First-principles data

| formula | space group | case | functional | result |
|---|---|---|---|---|
| Rh₄VMg₃ (110) surface | P4/mmm | 4.3 Å thick | PBEsol+SOC | density of states within about 0.2 eV of the Fermi level 0.838 states/eV per atom; largest spin moment on one atom 0.000 μB |
| GaCoRhFe | F4̄3m | - | optPBE-vdW | density of states within about 0.2 eV of the Fermi level 0.741 states/eV per atom; mean Fermi velocity 2.697 10⁵ m/s; spin polarisation near the Fermi level -42.65 %; largest spin moment on one atom 2.942 μB |
| AuNi3Sn3 | Cm | (010) surface, 10.0 Å film | HSE06 hybrid DFT | density of states within about 0.2 eV of the Fermi level 0.428 states/eV per atom |
| WNb | - | (010)-cut slab, ~11 Å slab cut parallel to the {100} planes of the cubic parent structure | HISS | density of states within about 0.2 eV of the Fermi level 0.730 states/eV per atom |